{"compound": "wurtzite gallium mononitride", "space_group": "No. 186", "system": "complex formed by a vacant nitrogen site and boron on the gallium site (VN–BGa), charge +3, Cs symmetry, local vibrational mode: the 7th highest of 9, in a phonon gap", "method": "r2SCAN", "remark": "its lab check passed, but had no case like this", "harmonic vibrational frequency shift on substituting ¹⁰B for the defect's ¹¹B [1/cm]": 3.3}
{"compound": "zinc-blende gallium monoarsenide", "system": "complex formed by lithium at an interstitial site and silicon on the arsenic site (Li_{i}–Si_{As}), charge 0, C3v symmetry, local vibrational mode: the 2nd highest of 4, shared by the defect's Si and Li, 2-fold degenerate", "method": "r2SCAN", "change in harmonic vibrational wavenumber on substituting ⁶Li for ⁷Li in the defect [1/cm]": 24.2, "change in harmonic wavenumber when the defect's silicon-28 atom is replaced by silicon-30 [1/cm]": -1.5}